F6 Gd1 Hg1 Na1 (P3)
functional: HSE
computed band gap: 5.4 eV